Relaxed structures from a DFT study of the reaction O-H* + Mg(EtCp)2 → O-Mg(EtCp)* + EtCpH (first ligand exchange) on hydroxylated α-Al2O3(0001), with 15.3 bridging OH per nm²

They can include metastable forms, forms that only their symmetry keeps from distorting, and reference structures, such as a clean host or a free molecule. Many lattices were held, and may come from another functional. Learned potentials proposed many of the starting structures, and made any amorphous part.

A slab (49 Al, 14 C, 39 H, 1 Mg and 84 O atoms), relaxed in r2SCAN+rVV10 with the first 35 atoms held:
187
Lattice="12.5758 0 0 -6.2879 10.891 0 0 0 27.5" pbc="T T F"
Al 0.001 0 6
Al 8.085 1.556 6
Al 3.594 3.112 6
Al -0.897 4.668 6
Al 7.187 6.224 6
Al 2.696 7.78 6
Al -1.796 9.335 6
O 11.002 0.59 6.137
O 1.299 1.069 6.137
O 3.871 1.453 6.137
O 6.511 2.146 6.137
O 9.383 2.625 6.137
O -0.621 3.009 6.137
O 2.019 3.702 6.137
O 4.892 4.181 6.137
O 7.464 4.565 6.137
O -2.472 5.258 6.137
O 0.401 5.737 6.137
O 2.972 6.121 6.137
O 5.612 6.814 6.137
O -4.091 7.293 6.137
O -1.519 7.677 6.137
O 1.121 8.369 6.137
O 3.994 8.848 6.137
O 6.565 9.233 6.137
O -3.37 9.925 6.137
O -0.498 10.404 6.137
O 2.074 10.789 6.137
Al 5.391 1.038 7.002
Al 0.899 2.594 7.002
Al 8.984 4.149 7.002
Al 4.492 5.705 7.002
Al 0.001 7.261 7.002
Al -4.491 8.817 7.002
Al 3.594 10.373 7.002
Al 2.696 0.518 7.277
Al 10.778 2.073 7.279
Al 6.29 3.63 7.28
Al 1.798 5.188 7.278
Al -2.696 6.743 7.279
Al 5.39 8.299 7.278
Al 0.899 9.857 7.28
O 4.274 0.068 8.274
O 6.787 0.561 8.275
O 9.596 0.934 8.275
O -0.217 1.628 8.277
O 2.295 2.119 8.275
O 5.106 2.488 8.274
O 7.872 3.18 8.282
O 10.383 3.672 8.282
O 0.617 4.048 8.28
O 3.376 4.736 8.283
O 5.891 5.225 8.276
O 8.705 5.599 8.282
O -1.108 6.287 8.283
O 1.4 6.781 8.281
O 4.208 7.151 8.279
O 6.971 7.843 8.277
O -3.093 8.336 8.273
O -0.283 8.708 8.278
O 2.476 9.401 8.28
O 4.989 9.895 8.27
O -4.778 10.266 8.271
Al 12.57 0 9.143
Al 3.598 3.11 9.143
Al -0.894 4.664 9.142
Al -1.799 9.336 9.148
Al 8.086 1.556 9.16
Al 7.188 6.22 9.151
Al 2.699 7.782 9.153
Al 5.389 1.037 9.609
Al 0.896 2.588 9.606
Al 8.984 4.147 9.617
Al 4.494 5.704 9.607
Al 0 7.267 9.602
Al -4.497 8.82 9.602
Al 3.586 10.378 9.61
O 1.108 0.954 10.447
O 3.813 8.738 10.449
O 6.557 9.449 10.449
O -3.189 9.813 10.448
O -0.691 10.291 10.447
O 8.354 0.127 10.456
O 11.181 0.479 10.454
O 3.858 1.681 10.453
O 6.696 2.036 10.462
O 9.203 2.525 10.475
O -0.609 3.243 10.471
O 2.194 3.598 10.466
O 4.709 4.069 10.456
O 7.468 4.79 10.468
O -2.274 5.16 10.477
O 0.234 5.644 10.492
O 2.972 6.353 10.476
O 5.798 6.694 10.464
O 8.292 7.187 10.458
O -1.528 7.885 10.456
O 1.305 8.243 10.477
Al 2.685 0.517 11.38
Al 10.783 2.077 11.415
Al 6.296 3.621 11.395
Al 1.827 5.19 11.368
Al -2.724 6.754 11.382
Al 5.398 8.286 11.386
Al 0.891 9.853 11.396
Al 8.058 1.563 11.737
Al 3.583 3.119 11.703
Al -0.906 4.682 11.694
Al 7.166 6.234 11.723
Al 2.689 7.835 11.723
Al -1.822 9.372 11.712
Al 6.255 10.882 11.7
H -0.704 7.101 12.409
O -0.278 8.843 12.533
O -4.771 10.439 12.545
O 4.044 0.004 12.594
O 6.903 0.434 12.571
O 9.605 1.118 12.575
O -0.434 1.496 12.598
O 2.378 2.049 12.556
O 5.105 2.653 12.561
O 7.655 3.092 12.627
O -1.993 3.582 12.622
O 3.206 4.664 12.584
O 6.032 5.108 12.599
H 4.006 5.225 12.589
O 8.723 5.78 12.574
O -1.217 6.28 12.629
O 4.224 7.327 12.566
O 6.77 7.758 12.615
O -2.932 8.223 12.591
H 7.523 8.376 12.641
O 2.281 9.351 12.577
O 5.131 9.762 12.585
H 3.013 9.99 12.617
H 4.799 0.615 12.654
H 0.388 1.996 12.692
H 8.414 3.699 12.676
O 0.619 4.438 12.698
O 1.669 6.684 12.774
H 0.923 3.683 13.23
H 2.369 6.276 13.313
H 7.108 0.146 13.469
H 9.745 1.34 13.498
H 2.607 1.856 13.472
H 5.259 2.829 13.491
H -1.621 3.36 13.493
H 6.372 4.833 13.455
H 8.855 6.08 13.476
H 4.39 7.607 13.468
H -2.572 8.083 13.48
H -0.203 9.094 13.477
H 5.472 9.532 13.453
H -4.571 10.614 13.466
Mg 0.189 6.053 14.131
H 2.615 10.301 14.778
H 3.593 4.268 14.978
H 7.423 1.438 15.083
H 1.263 1.539 15.099
H 3.72 1.743 15.056
H 5.389 0.021 15.197
H 11.269 2.201 15.215
C 0.891 2.536 15.313
C -0.48 2.884 15.376
C -0.553 9.901 15.377
H -2.465 8.776 15.471
C -1.379 8.768 15.472
C 0.791 9.508 15.601
C 1.663 3.649 15.675
C -0.556 7.645 15.746
C 1.999 10.401 15.684
C 3.156 3.721 15.826
C -0.574 4.222 15.771
C 0.79 8.123 15.83
C 7.967 0.985 15.921
C 0.764 4.719 15.942
C 3.846 2.367 15.95
H -1.492 4.731 16.045
H 8.883 1.568 16.065
H 4.924 2.482 16.105
H 1.662 7.553 16.137
H -0.925 6.735 16.207
H 1.026 5.593 16.53
H 2.635 10.047 16.506
H 3.39 4.317 16.718
H 7.348 1.11 16.814
H 3.45 1.79 16.79

A slab (49 Al, 14 C, 39 H, 1 Mg and 84 O atoms), relaxed in r2SCAN+rVV10 with the first 35 atoms held:
187
Lattice="12.5758 0 0 -6.2879 10.891 0 0 0 27.5" pbc="T T F"
Al 0.001 0 6
Al 8.085 1.556 6
Al 3.594 3.112 6
Al -0.897 4.668 6
Al 7.187 6.224 6
Al 2.696 7.78 6
Al -1.796 9.335 6
O 11.002 0.59 6.137
O 1.299 1.069 6.137
O 3.871 1.453 6.137
O 6.511 2.146 6.137
O 9.383 2.625 6.137
O -0.621 3.009 6.137
O 2.019 3.702 6.137
O 4.892 4.181 6.137
O 7.464 4.565 6.137
O -2.472 5.258 6.137
O 0.401 5.737 6.137
O 2.972 6.121 6.137
O 5.612 6.814 6.137
O -4.091 7.293 6.137
O -1.519 7.677 6.137
O 1.121 8.369 6.137
O 3.994 8.848 6.137
O 6.565 9.233 6.137
O -3.37 9.925 6.137
O -0.498 10.404 6.137
O 2.074 10.789 6.137
Al 5.391 1.038 7.002
Al 0.899 2.594 7.002
Al 8.984 4.149 7.002
Al 4.492 5.705 7.002
Al 0.001 7.261 7.002
Al -4.491 8.817 7.002
Al 3.594 10.373 7.002
Al 2.695 0.517 7.279
Al 10.779 2.073 7.28
Al 6.291 3.631 7.278
Al 1.797 5.189 7.278
Al -2.695 6.743 7.278
Al 5.39 8.299 7.278
Al 0.9 9.855 7.278
O 4.273 0.071 8.28
O 6.786 0.561 8.274
O 9.598 0.933 8.275
O -0.214 1.628 8.283
O 2.296 2.124 8.286
O 5.105 2.487 8.281
O 7.871 3.177 8.278
O 10.386 3.668 8.28
O 0.618 4.045 8.29
O 3.373 4.73 8.283
O 5.887 5.222 8.277
O 8.701 5.596 8.276
O -1.11 6.288 8.283
O 1.396 6.779 8.276
O 4.209 7.152 8.272
O 6.972 7.844 8.275
O -3.094 8.337 8.27
O -0.285 8.71 8.272
O 2.48 9.403 8.272
O 4.992 9.896 8.271
O -4.776 10.271 8.275
Al 3.598 3.115 9.14
Al -0.9 4.668 9.15
Al 2.697 7.782 9.143
Al -1.797 9.331 9.145
Al 8.087 1.553 9.152
Al 7.189 6.221 9.151
Al 6.285 10.889 9.152
Al 5.391 1.035 9.607
Al 0.894 2.597 9.614
Al 8.98 4.146 9.609
Al 4.499 5.711 9.607
Al -0.001 7.266 9.609
Al -4.5 8.811 9.604
Al 3.591 10.373 9.609
O 2.971 6.337 10.441
O 1.312 8.263 10.442
O 3.812 8.739 10.448
O -3.187 9.806 10.445
O 8.356 0.125 10.452
O 11.189 0.478 10.459
O 1.115 0.975 10.463
O 3.845 1.68 10.467
O 6.694 2.037 10.459
O 9.199 2.518 10.462
O -0.607 3.239 10.494
O 2.18 3.594 10.531
O 4.698 4.069 10.465
O 7.463 4.788 10.459
O -2.283 5.144 10.46
O 0.218 5.623 10.484
O 5.807 6.701 10.452
O 8.302 7.182 10.455
O -1.524 7.897 10.453
O 6.561 9.456 10.452
O -0.687 10.295 10.451
Al 2.68 0.488 11.356
Al 10.774 2.064 11.398
Al 6.309 3.635 11.395
Al 1.812 5.234 11.367
Al -2.698 6.744 11.385
Al 5.394 8.287 11.402
Al 0.9 9.853 11.381
Al 12.551 0.001 11.723
Al 8.061 1.572 11.723
Al 3.613 3.104 11.693
Al -0.932 4.674 11.712
Al 7.167 6.245 11.721
Al 2.691 7.818 11.708
Al -1.819 9.362 11.713
O 4.221 7.306 12.516
O -0.28 8.88 12.537
O -4.755 10.49 12.54
O 4.061 0.019 12.568
O 6.921 0.446 12.589
H 4.833 0.612 12.604
O 9.599 1.098 12.557
O -0.455 1.517 12.617
O 5.135 2.655 12.551
O 7.664 3.096 12.621
O -2.05 3.557 12.602
O 6.024 5.117 12.581
O 8.712 5.769 12.558
O -1.309 6.217 12.61
O 1.564 6.682 12.561
H -0.594 6.881 12.589
O 6.776 7.767 12.615
O -2.949 8.233 12.587
H 7.529 8.383 12.65
O 2.267 9.33 12.6
O 5.137 9.763 12.594
H 0.327 2.07 12.731
H 8.419 3.708 12.662
O 3.162 4.614 12.655
H 3.019 9.946 12.651
O 2.469 2.104 12.765
O 0.584 4.338 12.821
H 3.887 5.262 12.772
H 7.256 0.167 13.446
H 0.412 5.108 13.394
H 5.476 9.476 13.447
H 9.781 1.275 13.482
H 2.865 1.551 13.473
H 5.334 2.781 13.479
H -1.705 3.284 13.458
H 6.311 4.885 13.468
H 8.872 5.999 13.474
H 1.819 6.606 13.504
H 4.293 7.368 13.478
H -2.626 7.995 13.46
H -0.076 9.004 13.466
H -4.651 10.706 13.483
Mg 2.077 3.683 14.142
H 10.85 0.068 14.779
H 1.118 8.865 14.939
H -0.078 7.561 15.091
H -1.197 2.49 15.25
H 3.711 8.327 15.303
H -5.697 10.1 15.316
H -3.028 10.38 15.269
C 3.32 7.321 15.441
C 1.129 0.138 15.477
C 2.544 0.275 15.476
C 1.949 7.003 15.504
C 0.826 7.994 15.545
C 4.07 6.149 15.645
C 1.845 5.61 15.749
H 5.152 6.082 15.68
C 10.744 0.502 15.778
C 0.555 1.379 15.77
C 2.854 1.601 15.784
H 9.697 0.789 15.925
C 1.615 2.314 15.947
C 3.175 5.084 15.852
C -0.899 1.694 15.954
H 3.85 1.985 15.979
H 0.929 5.125 16.078
H 3.454 4.111 16.24
H 4.684 10.608 16.505
H 1.506 3.202 16.562
H -1.056 2.129 16.95
C 0.496 8.465 16.964
H -0.322 9.193 16.968
H 1.373 8.93 17.423
H 0.205 7.62 17.593

A slab (49 Al, 14 C, 39 H, 1 Mg and 84 O atoms), relaxed in r2SCAN+rVV10 with the first 35 atoms held:
187
Lattice="12.5758 0 0 -6.2879 10.891 0 0 0 27.5" pbc="T T F"
Al 0.001 0 6
Al 8.085 1.556 6
Al 3.594 3.112 6
Al -0.897 4.668 6
Al 7.187 6.224 6
Al 2.696 7.78 6
Al -1.796 9.335 6
O 11.002 0.59 6.137
O 1.299 1.069 6.137
O 3.871 1.453 6.137
O 6.511 2.146 6.137
O 9.383 2.625 6.137
O -0.621 3.009 6.137
O 2.019 3.702 6.137
O 4.892 4.181 6.137
O 7.464 4.565 6.137
O -2.472 5.258 6.137
O 0.401 5.737 6.137
O 2.972 6.121 6.137
O 5.612 6.814 6.137
O -4.091 7.293 6.137
O -1.519 7.677 6.137
O 1.121 8.369 6.137
O 3.994 8.848 6.137
O 6.565 9.233 6.137
O -3.37 9.925 6.137
O -0.498 10.404 6.137
O 2.074 10.788 6.137
Al 5.39 1.038 7.002
Al 0.899 2.594 7.002
Al 8.984 4.149 7.002
Al 4.492 5.705 7.002
Al 0.001 7.261 7.002
Al -4.49 8.817 7.002
Al 3.594 10.373 7.002
Al 2.696 0.519 7.279
Al 10.78 2.075 7.278
Al 6.288 3.631 7.279
Al 1.797 5.187 7.28
Al -2.694 6.742 7.28
Al 5.39 8.298 7.279
Al 0.899 9.854 7.279
O 4.276 0.067 8.281
O 6.787 0.559 8.276
O 9.598 0.931 8.276
O -0.215 1.622 8.279
O 2.296 2.115 8.277
O 5.106 2.488 8.278
O 7.869 3.179 8.278
O 10.381 3.672 8.276
O 0.616 4.044 8.278
O 3.377 4.734 8.28
O 5.889 5.227 8.276
O 8.701 5.6 8.277
O -1.114 6.29 8.281
O 1.397 6.782 8.279
O 4.208 7.155 8.278
O 6.971 7.846 8.279
O -3.093 8.338 8.277
O -0.282 8.711 8.279
O 2.479 9.401 8.28
O 4.99 9.894 8.276
O -4.773 10.267 8.277
Al 8.086 1.555 9.144
Al 7.187 6.223 9.15
Al -6.286 10.889 9.147
Al 3.594 3.111 9.151
Al -0.896 4.666 9.152
Al 2.696 7.778 9.152
Al -1.795 9.333 9.151
Al 5.386 1.038 9.607
Al 0.897 2.594 9.607
Al 8.98 4.152 9.605
Al 4.488 5.707 9.608
Al -0.002 7.261 9.61
Al -4.493 8.817 9.609
Al 3.592 10.371 9.607
O 8.36 0.121 10.458
O 11.185 0.478 10.461
O 1.114 0.962 10.461
O 3.869 1.677 10.463
O 6.693 2.033 10.461
O 9.198 2.519 10.455
O -0.623 3.234 10.459
O 2.203 3.588 10.466
O 4.703 4.075 10.461
O 7.46 4.791 10.455
O -2.289 5.143 10.469
O 0.213 5.631 10.465
O 2.969 6.345 10.462
O 5.796 6.702 10.463
O 8.299 7.188 10.462
O -1.52 7.901 10.463
O 1.305 8.257 10.467
O 3.805 8.741 10.464
O 6.562 9.456 10.458
O -3.184 9.812 10.466
O -0.685 10.3 10.464
Al 2.698 0.517 11.388
Al 10.78 2.073 11.378
Al 6.286 3.632 11.378
Al 1.798 5.185 11.387
Al -2.694 6.74 11.388
Al 5.391 8.296 11.39
Al 0.898 9.854 11.384
Al 12.558 0.013 11.71
Al 8.064 1.575 11.703
Al 3.571 3.131 11.72
Al -0.919 4.688 11.721
Al 7.163 6.244 11.716
Al 2.674 7.799 11.721
Al -1.818 9.354 11.72
O 6.946 0.449 12.611
O 9.6 1.11 12.565
O -0.413 1.544 12.606
O 2.447 1.997 12.609
H 0.343 2.159 12.612
O 5.114 2.659 12.569
O 7.671 3.109 12.593
O -2.035 3.548 12.615
H 8.419 3.732 12.615
O 0.623 4.209 12.563
O 3.169 4.653 12.624
O 6.037 5.11 12.6
H 3.924 5.268 12.646
O 8.704 5.767 12.564
O -1.322 6.208 12.628
O 1.549 6.667 12.609
O 4.215 7.325 12.567
O 6.759 7.762 12.622
O -2.94 8.22 12.61
O -0.274 8.885 12.568
O 2.276 9.327 12.622
O 5.135 9.783 12.591
H 3.032 9.943 12.621
O -4.767 10.432 12.56
O -2.219 10.876 12.627
H 4.822 0.603 12.651
H -0.565 6.821 12.652
H 7.507 8.384 12.656
H 7.36 0.157 13.43
H 2.845 1.709 13.435
H -1.611 3.249 13.426
H 6.427 4.825 13.432
H 1.946 6.376 13.434
H -2.537 7.928 13.433
H 9.719 1.396 13.473
H 5.258 2.934 13.477
H 0.791 4.448 13.476
H 8.84 6.049 13.47
H 4.405 7.56 13.476
H -0.115 9.16 13.472
H 5.463 9.535 13.46
H -4.605 10.665 13.475
H 11.371 0.752 14.549
H 7.425 2.37 14.613
H 9.377 4.263 14.911
H 3.349 9.61 14.925
H 0.42 2.356 14.961
H 7.256 5.558 15.349
C 11.06 0.348 15.507
H 8.684 6.575 15.605
C 7.539 2.323 15.691
H -0.806 3.383 15.712
C 3.887 10.137 15.705
C 0.135 2.851 15.893
C 9.037 4.442 15.939
C 8.149 5.69 15.968
H 0.901 3.595 16.129
H 6.261 0.59 16.297
C 8.322 3.23 16.46
H -2.642 4.636 16.54
C 6.925 1.398 16.58
Mg 9.212 1.087 16.718
C 11.537 0.776 16.777
C -0.015 1.846 17.031
H 7.809 5.903 16.984
C 3.816 9.887 17.098
H 0.958 1.367 17.208
H 3.225 9.118 17.579
C 8.193 2.85 17.825
C 4.647 10.833 17.758
C 7.329 1.723 17.899
H -0.255 2.371 17.964
H 8.657 3.353 18.665
H 11.103 0.005 18.826
H 7.035 1.205 18.803

A slab (49 Al, 7 C, 29 H, 1 Mg and 84 O atoms), relaxed in r2SCAN+rVV10 with the first 35 atoms held:
170
Lattice="12.5758 0 0 -6.2879 10.891 0 0 0 27.5" pbc="T T F"
Al 0.001 0 6
Al 8.085 1.556 6
Al 3.594 3.112 6
Al -0.897 4.668 6
Al 7.187 6.224 6
Al 2.696 7.78 6
Al -1.796 9.335 6
O 11.002 0.59 6.137
O 1.299 1.069 6.137
O 3.871 1.453 6.137
O 6.511 2.146 6.137
O 9.383 2.625 6.137
O -0.621 3.009 6.137
O 2.019 3.702 6.137
O 4.892 4.181 6.137
O 7.464 4.565 6.137
O -2.472 5.258 6.137
O 0.401 5.737 6.137
O 2.972 6.121 6.137
O 5.612 6.814 6.137
O -4.091 7.293 6.137
O -1.519 7.677 6.137
O 1.121 8.369 6.137
O 3.994 8.848 6.137
O 6.565 9.233 6.137
O -3.37 9.925 6.137
O -0.498 10.404 6.137
O 2.074 10.789 6.137
Al 5.391 1.038 7.002
Al 0.899 2.594 7.002
Al 8.984 4.149 7.002
Al 4.492 5.705 7.002
Al 0.001 7.261 7.002
Al -4.491 8.817 7.002
Al 3.594 10.373 7.002
Al 2.696 0.522 7.278
Al 10.781 2.077 7.279
Al 6.285 3.63 7.28
Al 1.798 5.184 7.282
Al -2.693 6.741 7.278
Al 5.389 8.299 7.277
Al 0.899 9.855 7.279
O 4.279 0.062 8.279
O 6.788 0.555 8.277
O 9.599 0.933 8.277
O -0.217 1.626 8.278
O 2.296 2.113 8.27
O 5.105 2.485 8.275
O 7.866 3.179 8.281
O 10.378 3.671 8.278
O 0.611 4.047 8.275
O 3.378 4.738 8.28
O 5.888 5.231 8.275
O 8.697 5.598 8.276
O -1.113 6.29 8.282
O 1.398 6.781 8.278
O 4.211 7.159 8.278
O 6.966 7.847 8.28
O -3.093 8.335 8.277
O -0.283 8.709 8.278
O 2.484 9.402 8.281
O 4.994 9.898 8.277
O -4.771 10.267 8.274
Al 0.008 0.009 9.147
Al 8.085 1.553 9.146
Al 7.183 6.221 9.139
Al 2.697 7.776 9.144
Al -1.793 9.33 9.146
Al 3.588 3.108 9.163
Al -0.896 4.666 9.158
Al 5.378 1.035 9.607
Al 0.898 2.604 9.612
Al 8.977 4.149 9.606
Al 4.476 5.699 9.614
Al 0.002 7.251 9.61
Al -4.488 8.825 9.598
Al 3.601 10.381 9.604
O 2.197 3.59 10.445
O 4.717 4.07 10.444
O 8.287 7.184 10.444
O 6.574 9.469 10.45
O 8.366 0.124 10.455
O 11.19 0.485 10.467
O 1.115 0.966 10.458
O 3.871 1.675 10.461
O 6.695 2.021 10.459
O 9.191 2.52 10.463
O -0.624 3.241 10.466
O 7.444 4.79 10.461
O -2.294 5.147 10.459
O 0.211 5.64 10.486
O 2.98 6.368 10.469
O 5.776 6.702 10.491
O -1.52 7.893 10.472
O 1.307 8.269 10.455
O 3.825 8.753 10.471
O -3.179 9.813 10.457
O -0.678 10.288 10.47
Al 2.708 0.523 11.389
Al 10.779 2.084 11.388
Al 6.27 3.608 11.357
Al -2.723 6.729 11.371
Al 5.42 8.33 11.364
Al 0.914 9.854 11.361
Al 1.82 5.178 11.465
Al -0.009 0.049 11.715
Al 8.059 1.574 11.715
Al 3.542 3.17 11.744
Al -0.919 4.701 11.728
Al 7.163 6.252 11.698
Al 2.701 7.79 11.696
Al -1.819 9.344 11.708
O 8.678 5.758 12.543
O 6.94 0.421 12.601
H 4.821 0.601 12.649
O 9.598 1.097 12.563
O -0.427 1.558 12.622
O 2.441 1.975 12.593
O 5.113 2.667 12.557
O 7.653 3.107 12.606
O 10.509 3.564 12.594
H 8.428 3.699 12.611
O 0.582 4.243 12.612
O 3.148 4.651 12.574
O -1.409 6.195 12.648
O 6.779 7.783 12.59
O -2.974 8.228 12.571
H 7.543 8.389 12.606
O -0.271 8.823 12.599
O 2.284 9.323 12.597
O 5.173 9.791 12.618
H 3.007 9.975 12.619
O -4.766 10.434 12.562
O -2.203 10.855 12.626
H 0.314 2.19 12.666
O 6.066 5.122 12.672
O 1.624 6.696 12.65
H -0.801 6.937 12.726
O 4.231 7.408 12.676
H 0.828 7.229 12.764
H 7.35 0.152 13.429
H -1.682 3.307 13.437
H 6.614 4.754 13.381
H 4.22 8.031 13.414
H 5.642 9.511 13.411
H 9.778 1.341 13.472
H 2.796 1.756 13.458
H 5.271 2.897 13.477
H 0.833 4.578 13.477
H 8.873 5.975 13.456
H -2.722 7.985 13.465
H -0.163 9.216 13.47
H -4.594 10.71 13.463
Mg 4.34 5.625 13.647
H 7.759 7.18 14.806
H 7.682 4.602 14.996
H 5.165 3.286 15.747
C 4.898 4.339 15.713
C 5.82 5.419 15.725
H -3.426 6.452 15.663
C 8.066 6.613 15.692
H 2.668 4.29 15.795
C 3.585 4.866 15.788
C 7.317 5.286 15.78
C 3.682 6.273 15.817
C 5.065 6.613 15.771
H 5.472 7.617 15.816
H 2.854 6.968 15.873
H 7.854 7.237 16.564
H 7.596 4.785 16.717

A slab (49 Al, 7 C, 29 H, 1 Mg and 84 O atoms), relaxed in r2SCAN+rVV10 with the first 35 atoms held:
170
Lattice="12.5758 0 0 -6.2879 10.891 0 0 0 27.5" pbc="T T F"
Al 0.001 0 6
Al 8.085 1.556 6
Al 3.594 3.112 6
Al -0.897 4.668 6
Al 7.187 6.224 6
Al 2.696 7.78 6
Al -1.796 9.335 6
O 11.002 0.59 6.137
O 1.299 1.069 6.137
O 3.871 1.453 6.137
O 6.511 2.146 6.137
O 9.383 2.625 6.137
O -0.621 3.009 6.137
O 2.019 3.702 6.137
O 4.892 4.181 6.137
O 7.464 4.565 6.137
O -2.472 5.258 6.137
O 0.401 5.737 6.137
O 2.972 6.121 6.137
O 5.612 6.814 6.137
O -4.091 7.293 6.137
O -1.519 7.677 6.137
O 1.121 8.369 6.137
O 3.994 8.848 6.137
O 6.565 9.233 6.137
O -3.37 9.925 6.137
O -0.498 10.404 6.137
O 2.074 10.789 6.137
Al 5.391 1.038 7.002
Al 0.899 2.594 7.002
Al 8.984 4.149 7.002
Al 4.492 5.705 7.002
Al 0.001 7.261 7.002
Al -4.491 8.817 7.002
Al 3.594 10.373 7.002
Al 2.696 0.522 7.278
Al 10.781 2.077 7.279
Al 6.285 3.63 7.279
Al 1.798 5.184 7.282
Al -2.693 6.741 7.278
Al 5.389 8.299 7.277
Al 0.899 9.854 7.278
O 4.279 0.062 8.279
O 6.788 0.555 8.277
O 9.599 0.933 8.276
O -0.216 1.626 8.278
O 2.297 2.114 8.271
O 5.105 2.485 8.276
O 7.866 3.179 8.281
O 10.378 3.672 8.278
O 0.611 4.047 8.275
O 3.378 4.738 8.281
O 5.888 5.231 8.276
O 8.697 5.598 8.277
O -1.113 6.29 8.282
O 1.398 6.782 8.279
O 4.211 7.159 8.278
O 6.967 7.847 8.28
O -3.093 8.335 8.277
O -0.283 8.709 8.278
O 2.484 9.402 8.28
O 4.994 9.899 8.277
O -4.771 10.267 8.274
Al 0.008 0.008 9.146
Al 8.085 1.554 9.146
Al 7.182 6.221 9.14
Al 2.698 7.776 9.143
Al -1.793 9.33 9.145
Al 3.589 3.108 9.165
Al -0.896 4.666 9.158
Al 5.378 1.036 9.607
Al 0.899 2.604 9.612
Al 8.977 4.149 9.606
Al 4.476 5.699 9.614
Al 0.003 7.251 9.609
Al -4.488 8.825 9.598
Al 3.6 10.381 9.603
O 2.198 3.591 10.447
O 4.717 4.07 10.447
O 8.287 7.183 10.445
O 6.573 9.47 10.448
O 8.366 0.124 10.454
O 11.19 0.486 10.465
O 1.116 0.966 10.457
O 3.871 1.675 10.462
O 6.695 2.022 10.459
O 9.191 2.521 10.463
O -0.624 3.241 10.465
O 7.444 4.791 10.463
O -2.293 5.147 10.458
O 0.211 5.64 10.486
O 2.98 6.367 10.47
O 5.777 6.701 10.49
O -1.52 7.893 10.471
O 1.306 8.269 10.455
O 3.824 8.753 10.469
O -3.179 9.813 10.457
O -0.678 10.288 10.469
Al 2.708 0.523 11.39
Al 10.779 2.084 11.387
Al 6.271 3.609 11.359
Al -2.721 6.73 11.368
Al 5.421 8.33 11.363
Al 0.915 9.855 11.36
Al 1.82 5.179 11.466
Al -0.009 0.049 11.713
Al 8.059 1.574 11.714
Al 3.542 3.171 11.748
Al -0.919 4.701 11.727
Al 7.163 6.252 11.701
Al 2.701 7.791 11.695
Al -1.819 9.345 11.707
O 8.681 5.755 12.541
O 6.938 0.422 12.6
H 4.822 0.599 12.648
O 9.598 1.098 12.562
O -0.428 1.558 12.621
O 2.44 1.974 12.592
O 5.113 2.668 12.558
O 7.651 3.105 12.608
O 10.511 3.563 12.595
H 8.425 3.698 12.616
O 0.582 4.243 12.611
O 3.146 4.651 12.578
O -1.41 6.195 12.646
O 6.776 7.783 12.587
O -2.973 8.227 12.571
H 7.539 8.389 12.619
O -0.272 8.823 12.598
O 2.284 9.324 12.595
O 5.17 9.793 12.613
H 3.007 9.976 12.618
O -4.766 10.432 12.56
O -2.203 10.855 12.627
H 0.315 2.189 12.665
O 6.064 5.125 12.673
O 1.623 6.698 12.65
H -0.799 6.936 12.724
O 4.23 7.41 12.672
H 0.829 7.231 12.765
H 7.345 0.156 13.43
H -1.673 3.299 13.433
H 6.593 4.758 13.398
H 4.221 8.026 13.416
H 5.635 9.516 13.41
H 9.78 1.341 13.471
H 2.79 1.749 13.458
H 5.291 2.878 13.479
H 0.836 4.568 13.478
H 8.907 5.938 13.454
H -2.708 7.984 13.461
H -0.163 9.216 13.469
H -4.6 10.696 13.466
Mg 4.332 5.634 13.648
H 7.526 6.756 14.775
H 6.314 8.874 15.271
H 6.321 4.024 15.683
C 5.52 4.759 15.693
C 5.699 6.165 15.726
C 7.021 6.879 15.743
H 3.68 3.492 15.781
C 4.133 4.476 15.764
C 3.442 5.704 15.832
C 4.408 6.746 15.802
H 2.369 5.832 15.9
H 4.192 7.805 15.894
C 6.924 8.371 16.029
H -4.664 8.84 16.022
H 7.67 6.41 16.494
H 6.463 8.56 17.002
